MnFe3 (space group Pm-3m)
functional: PET-OMat-S (machine-learned potential)
modulus of rigidity (Hill average): 68.84 GPa
Hill-averaged Young's modulus: 142.2 GPa
second-order elastic constant C11: 82.50 GPa
second-order elastic constant C12: 34.80 GPa
second-order elastic constant C44: 135.0 GPa
isotropic Poisson ratio (VRH): 0.033

ZnSbO₂I (space group P2₁/m, monoclinic)
functional: DFT-PBEsol
modulus of rigidity (Hill average): 18.96 GPa
Hill-averaged Young's modulus: 49.25 GPa
isotropic Poisson ratio (VRH): 0.298
polycrystalline longitudinal sound velocity: 3.414 km s⁻¹
shear sound speed (polycrystalline): 1.830 km s⁻¹

Ga₄Se₃S₅ (space group P1, triclinic)
functional: PET-OMAD-S (machine-learned potential)
modulus of rigidity (Hill average): 17.76 GPa
Hill-averaged Young's modulus: 43.42 GPa
maximum phonon frequency at Γ (simulation cell): 380.9 1/cm
mixing enthalpy with respect to P1 GaSe₂ and P1 GaS₂: 1.144 meV atom⁻¹
isotropic Poisson ratio (VRH): 0.222
polycrystalline longitudinal sound velocity: 3.454 km s⁻¹

AlSc₄Zr (space group P4/mmm, tetragonal)
functional: MACE-MPA-0 (machine-learned potential)
modulus of rigidity (Hill average): 35.12 GPa
Hill-averaged Young's modulus: 87.78 GPa
second-order elastic constant C11: 115.2 GPa
second-order elastic constant C12: 5.00 GPa
second-order elastic constant C13: 50.95 GPa
second-order elastic constant C33: 84.68 GPa

Pt₂CuAl₂ (space group P3m1, trigonal)
functional: PET-OMat-S (machine-learned potential)
modulus of rigidity (Hill average): 35.28 GPa
Hill-averaged Young's modulus: 98.08 GPa
second-order elastic constant C11: 204.5 GPa
second-order elastic constant C12: 126.3 GPa
second-order elastic constant C13: 115.6 GPa
second-order elastic constant C33: 214.2 GPa

B₂Ga₄As₃Sb₃ (space group P3m1, trigonal)
functional: PET-OMat-S+D3(BJ) (machine-learned potential)
modulus of rigidity (Hill average): 27.18 GPa
Hill-averaged Young's modulus: 71.41 GPa
second-order elastic constant C11: 89.09 GPa
second-order elastic constant C12: 40.62 GPa
second-order elastic constant C13: 47.62 GPa
second-order elastic constant C33: 140.4 GPa

ScSb₃SeTe₅ (space group Pm, monoclinic)
functional: rVV10
modulus of rigidity (Hill average): 18.12 GPa
Hill-averaged Young's modulus: 45.63 GPa
isotropic Poisson ratio (VRH): 0.259

Al₂BN₂P (space group Imm2, orthorhombic)
functional: PET-OMat-S (machine-learned potential)
modulus of rigidity (Hill average): 98.01 GPa
Hill-averaged Young's modulus: 246.8 GPa
isotropic Poisson ratio (VRH): 0.259
calculated Vickers hardness (empirical relation): 14.80 GPa
polycrystalline longitudinal sound velocity: 9.974 km s⁻¹
shear sound speed (polycrystalline): 5.688 km s⁻¹

Zn2Ni3In (space group R-3m)
functional: PET-OMat-S (machine-learned potential)
modulus of rigidity (Hill average): 29.57 GPa
Hill-averaged Young's modulus: 81.06 GPa
second-order elastic constant C11: 159.5 GPa
second-order elastic constant C12: 100.8 GPa
second-order elastic constant C13: 81.24 GPa
second-order elastic constant C33: 117.4 GPa

La₂Ti₂O₇ (space group C2/m, monoclinic)
functional: DFT-PBEsol
modulus of rigidity (Hill average): 25.35 GPa
Hill-averaged Young's modulus: 69.79 GPa
isotropic Poisson ratio (VRH): 0.376
polycrystalline longitudinal sound velocity: 5.322 km s⁻¹
shear sound speed (polycrystalline): 2.369 km s⁻¹

SrLuAuS₃ (space group Cmcm, orthorhombic)
functional: MACE-MPA-0 (machine-learned potential)
modulus of rigidity (Hill average): 24.98 GPa
Hill-averaged Young's modulus: 65.07 GPa
isotropic Poisson ratio (VRH): 0.303
polycrystalline longitudinal sound velocity: 3.575 km s⁻¹
shear sound speed (polycrystalline): 1.902 km s⁻¹
elastic-constant Debye temperature T_D: 224.8 K

CsK₃Au₂As₂ (space group Pm, monoclinic)
functional: DFT-PBEsol
modulus of rigidity (Hill average): 8.73 GPa
Hill-averaged Young's modulus: 23.01 GPa
isotropic Poisson ratio (VRH): 0.318
polycrystalline longitudinal sound velocity: 2.463 km s⁻¹
shear sound speed (polycrystalline): 1.273 km s⁻¹

CaGaAlS₄ (space group Cmcm, orthorhombic)
functional: PET-MAD-S 1.6 (machine-learned potential)
modulus of rigidity (Hill average): 18.61 GPa
Hill-averaged Young's modulus: 50.47 GPa
isotropic Poisson ratio (VRH): 0.356
polycrystalline longitudinal sound velocity: 5.489 km s⁻¹
shear sound speed (polycrystalline): 2.598 km s⁻¹
elastic-constant Debye temperature T_D: 306.9 K

Mg₂PdSi₂ (space group P4/mbm, tetragonal)
functional: PET-OMAD-S (machine-learned potential)
modulus of rigidity (Hill average): 42.20 GPa
Hill-averaged Young's modulus: 110.0 GPa
second-order elastic constant C11: 204.5 GPa
second-order elastic constant C12: 72.65 GPa
second-order elastic constant C13: 44.59 GPa
second-order elastic constant C33: 132.1 GPa

Sn₂ZrS₄Se₂ (space group P3m1, trigonal)
functional: MACE-MPA-0+D3(BJ) (machine-learned potential)
modulus of rigidity (Hill average): 22.84 GPa
Hill-averaged Young's modulus: 56.98 GPa
second-order elastic constant C11: 124.4 GPa
second-order elastic constant C12: 36.98 GPa
second-order elastic constant C13: 9.65 GPa
second-order elastic constant C33: 39.49 GPa

NaLiSe (space group P4/nmm)
functional: PET-OMat-S+D3(BJ) (machine-learned potential)
modulus of rigidity (Hill average): 24.21 GPa
Hill-averaged Young's modulus: 58.78 GPa
second-order elastic constant C11: 76.20 GPa
second-order elastic constant C12: 6.75 GPa
second-order elastic constant C13: 19.62 GPa
second-order elastic constant C33: 63.91 GPa

Ti2SiO (space group R3m)
functional: MACE-MPA-0 (machine-learned potential)
remark: doubtful: it relaxed to a cell whose proportions differ from the given one's by over 8%
modulus of rigidity (Hill average): 53.86 GPa
Hill-averaged Young's modulus: 147.0 GPa
second-order elastic constant C11: 259.3 GPa
second-order elastic constant C12: 146.0 GPa
second-order elastic constant C13: 140.8 GPa
second-order elastic constant C33: 256.6 GPa

Mg₂LuAg (space group F4̄3m, cubic)
functional: SevenNet-l3i5 (machine-learned potential)
modulus of rigidity (Hill average): 20.07 GPa
Hill-averaged Young's modulus: 53.36 GPa
second-order elastic constant C11: 65.12 GPa
second-order elastic constant C12: 45.63 GPa
second-order elastic constant C44: 32.42 GPa
isotropic Poisson ratio (VRH): 0.329

RbCdP (space group P6̄m2, hexagonal)
functional: PET-OMAD-S (machine-learned potential)
modulus of rigidity (Hill average): 17.66 GPa
Hill-averaged Young's modulus: 44.24 GPa
second-order elastic constant C11: 83.07 GPa
second-order elastic constant C12: 33.47 GPa
second-order elastic constant C13: 7.40 GPa
second-order elastic constant C33: 37.45 GPa

In₂HfN₂ (space group R3̄m, rhombohedral)
functional: HSE06+D3(BJ)
modulus of rigidity (Hill average): 29.21 GPa
Hill-averaged Young's modulus: 76.19 GPa
second-order elastic constant C11: 204.1 GPa
second-order elastic constant C12: 101.3 GPa
second-order elastic constant C13: 11.69 GPa
second-order elastic constant C33: 63.42 GPa

RbLaO₂ (space group R3̄m, rhombohedral)
functional: DFT-PBEsol
modulus of rigidity (Hill average): 36.82 GPa
Hill-averaged Young's modulus: 94.36 GPa
second-order elastic constant C11: 158.3 GPa
second-order elastic constant C12: 57.12 GPa
second-order elastic constant C13: 33.80 GPa

NiAg₄ (space group I4/m, tetragonal)
functional: EAM (force field)
modulus of rigidity (Hill average): 36.38 GPa
Hill-averaged Young's modulus: 98.80 GPa
second-order elastic constant C11: 153.6 GPa
second-order elastic constant C12: 86.63 GPa
second-order elastic constant C13: 105.6 GPa
second-order elastic constant C33: 141.8 GPa

Sn₃As₂Se₃S₃ (space group P1, triclinic)
functional: PET-OMat-S (machine-learned potential)
modulus of rigidity (Hill average): 12.27 GPa
Hill-averaged Young's modulus: 32.53 GPa
maximum phonon frequency at Γ (simulation cell): 334.9 1/cm
mixing enthalpy with respect to P3̄ Sn₃As₂S₆ and P3̄ Sn₃As₂Se₆: 1.681 meV atom⁻¹
isotropic Poisson ratio (VRH): 0.325
polycrystalline longitudinal sound velocity: 3.208 km s⁻¹

Rb4TlBr5 (space group I4)
functional: DFT-PBEsol
modulus of rigidity (Hill average): 7.00 GPa
Hill-averaged Young's modulus: 18.19 GPa
second-order elastic constant C11: 31.88 GPa
second-order elastic constant C12: 8.94 GPa
second-order elastic constant C13: 4.60 GPa
second-order elastic constant C33: 36.26 GPa